First-principles data

Q: What does GGA-PBE give for ZnZrO2Se [P4/mmm]?
A: The near-Fermi-level density of states (DOS, window half-width ≈ 0.2 eV) is 0.277 states/eV per atom.

Task: estimate the GGA-PBE result for Cs2VPbCl6 [Fm-3m].
Answer: magnetic moment 0.30 Bohr magnetons per atom